Simulation summary

formula & space group & system & theory & lowest Γ-point phonon frequency excluding acoustic modes (imaginary reported as negative) [cm⁻¹] \\
\hline
NiAs-type AlP & P63/mmc & +1% biaxial strain in the (0001) plane & LDA & 182.0 \\